DFT results

Ba2Nb5O9 in P4/mmm, no. 123, Sb on the Nb site (SbNb) (5-fold site), substituted fraction x = 1/10 by r2SCAN meta-GGA => density of states N(E) averaged over approximately EF ± 0.4 eV 0.206 states/eV per atom
ordered W0.5Mo2.5Al in P-4m2, no. 115, Ti on the W site (TiW), substituted fraction x = 1/4 by MS-PBEl => density of states N(E) averaged over approximately EF ± 0.4 eV 0.418 states/eV per atom
MgPdGa in P-6m2, no. 187, neutral missing Pd atom (VPd), 36 atoms per supercell by optB88-vdW => density of states N(E) averaged over approximately EF ± 0.4 eV 0.343 states/eV per atom
Ba2CuWO6 in I4/mmm, no. 139, neutral missing O atom (VO) (6-fold site), 30 atoms per supercell by DFT (PBEsol) => density of states N(E) averaged over approximately EF ± 0.4 eV 0.098 states/eV per atom, spin polarization near the Fermi level -58.30 %, net magnetic moment of the simulation cell (spin only) 0.997 Bohr magnetons, maximum local spin moment 0.354 Bohr magnetons
Mg3ScZn8 in P3m1, no. 156, neutral Mg on the Zn site (MgZn) (site 2 of 4), 36 atoms per supercell by HSE06 hybrid DFT => density of states N(E) averaged over approximately EF ± 0.4 eV 0.287 states/eV per atom
Nb2Pd9Zn in P4/mmm, no. 123, neutral missing Nb atom (VNb), 24 atoms per supercell by BEEF-vdW => density of states N(E) averaged over approximately EF ± 0.4 eV 0.674 states/eV per atom
Heusler NbRu2Al, vanadium on the Al site, substituted fraction x = 1/8 by r2SCAN meta-GGA => density of states N(E) averaged over approximately EF ± 0.4 eV 0.132 states/eV per atom, spin polarization near the Fermi level 37.45 %, net magnetic moment of the simulation cell (spin only) 1.775 Bohr magnetons, maximum local spin moment 1.413 Bohr magnetons
lautite (CuAsS), Br on the S site (BrS), substituted fraction x = 1/8 by DFT-LDA => density of states N(E) averaged over approximately EF ± 0.4 eV 0.183 states/eV per atom